Computed values

Sr2PtAgIn4 [Amm2]; r2SCAN; plasma frequency 4.30 eV; root-mean-square Fermi velocity 6.71 ×10⁵ m/s; product of electrical resistivity ρ and carrier mean free path λ 19.2 ×10⁻¹⁶ Ω m²; plasma frequency along the direction where it is lowest 3.79 eV; ωp,max 4.58 eV; ρ × λ (best axis) 17.7 ×10⁻¹⁶ Ω m²
Mg2PdSi [P63/mmc]; r2SCAN; plasma frequency 5.02 eV; root-mean-square Fermi velocity 7.28 ×10⁵ m/s; product of electrical resistivity ρ and carrier mean free path λ 16.4 ×10⁻¹⁶ Ω m²; plasma frequency along the direction where it is lowest 3.16 eV; ωp,max 5.73 eV; ρ × λ (best axis) 13.5 ×10⁻¹⁶ Ω m²
μ-Mo6Fe7; r2SCAN; plasma frequency 2.03 eV; root-mean-square Fermi velocity 1.45 ×10⁵ m/s; product of electrical resistivity ρ and carrier mean free path λ 19.2 ×10⁻¹⁶ Ω m²; plasma frequency along the direction where it is lowest 1.77 eV; ωp,max 2.15 eV; ρ × λ (best axis) 17.3 ×10⁻¹⁶ Ω m²
MgPtAg [C2/m]; r2SCAN; plasma frequency 6.68 eV; root-mean-square Fermi velocity 9.92 ×10⁵ m/s; product of electrical resistivity ρ and carrier mean free path λ 11.4 ×10⁻¹⁶ Ω m²; plasma frequency along the direction where it is lowest 6.50 eV; ωp,max 6.85 eV; ρ × λ (best axis) 10.6 ×10⁻¹⁶ Ω m²
NbSi [P213]; r2SCAN; plasma frequency 3.96 eV; root-mean-square Fermi velocity 5.06 ×10⁵ m/s; product of electrical resistivity ρ and carrier mean free path λ 16.6 ×10⁻¹⁶ Ω m²
Y2ScZn2 [P4/mbm]; r2SCAN; plasma frequency 2.49 eV; root-mean-square Fermi velocity 2.62 ×10⁵ m/s; product of electrical resistivity ρ and carrier mean free path λ 23.1 ×10⁻¹⁶ Ω m²; plasma frequency along the direction where it is lowest 1.42 eV; ωp,max 3.83 eV; ρ × λ (best axis) 10.7 ×10⁻¹⁶ Ω m²
Cu3Zn2Ga [Cmmm]; r2SCAN; plasma frequency 8.37 eV; root-mean-square Fermi velocity 12.8 ×10⁵ m/s; product of electrical resistivity ρ and carrier mean free path λ 9.37 ×10⁻¹⁶ Ω m²; plasma frequency along the direction where it is lowest 8.03 eV; ωp,max 8.75 eV; ρ × λ (best axis) 8.66 ×10⁻¹⁶ Ω m²
Ca3Ni4Si4N3 [I4/mmm]; r2SCAN; plasma frequency 2.66 eV; root-mean-square Fermi velocity 3.75 ×10⁵ m/s; product of electrical resistivity ρ and carrier mean free path λ 29.4 ×10⁻¹⁶ Ω m²; plasma frequency along the direction where it is lowest 1.41 eV; ωp,max 3.11 eV; ρ × λ (best axis) 22.3 ×10⁻¹⁶ Ω m²
WRu7 [P-6m2]; r2SCAN; plasma frequency 5.84 eV; root-mean-square Fermi velocity 4.71 ×10⁵ m/s; product of electrical resistivity ρ and carrier mean free path λ 7.93 ×10⁻¹⁶ Ω m²; plasma frequency along the direction where it is lowest 5.69 eV; ωp,max 6.11 eV; ρ × λ (best axis) 6.66 ×10⁻¹⁶ Ω m²
NbGaAl [Cmcm]; r2SCAN; plasma frequency 4.22 eV; root-mean-square Fermi velocity 5.85 ×10⁵ m/s; product of electrical resistivity ρ and carrier mean free path λ 17.2 ×10⁻¹⁶ Ω m²; plasma frequency along the direction where it is lowest 3.21 eV; ωp,max 5.31 eV; ρ × λ (best axis) 11.0 ×10⁻¹⁶ Ω m²
MgZn [Pmma]; r2SCAN; plasma frequency 7.46 eV; root-mean-square Fermi velocity 11.8 ×10⁵ m/s; product of electrical resistivity ρ and carrier mean free path λ 10.8 ×10⁻¹⁶ Ω m²; plasma frequency along the direction where it is lowest 6.74 eV; ωp,max 7.98 eV; ρ × λ (best axis) 9.83 ×10⁻¹⁶ Ω m²
MgPd4Au3 [I4/mmm]; r2SCAN; plasma frequency 4.82 eV; root-mean-square Fermi velocity 6.32 ×10⁵ m/s; product of electrical resistivity ρ and carrier mean free path λ 15.3 ×10⁻¹⁶ Ω m²; plasma frequency along the direction where it is lowest 4.58 eV; ωp,max 4.93 eV; ρ × λ (best axis) 14.0 ×10⁻¹⁶ Ω m²